Simulation summary

B2 Ca1 O6 Zr1 [R-3, no. 148] by r2SCAN -> closest B–O contact distance 1.38 angstrom, closest Zr–O contact distance 2.10 angstrom, closest Ca–O contact distance 2.40 angstrom
K2NiF4-type K2FeF4 by r2SCAN+U -> closest Fe–F contact distance 2.01 angstrom, closest K–F contact distance 2.59 angstrom